Simulation summary

| Formula | System | Method | Remark | O 1s BE shift (initial state only) vs. mean O BE of the defect-free film [eV] | O 1s binding energy shift without final-state effects, relative to the same atom in the absence of the defect [eV] |
|---|---|---|---|---|---|
| amorphous InGaZnO4 with a low mass density of 5.24 g cm⁻³ | O atom (bonded to 2 In and 2 Zn; 2.84 Å from the defect) at interstitial H (charge -1; as H on metal; nearest metals In at 1.8 Å, In at 1.9 Å, Zn at 2.8 Å, Zn at 3.0 Å and Zn at 3.3 Å) | r2SCAN | not checked against measurements; a learned potential made the glass; usually not the lowest form at this charge; includes a lasting rearrangement of the glass; without the cell's charged background, about 0.2 eV higher per unit of positive charge; with the core hole its sign may differ | -0.47 | -0.01 |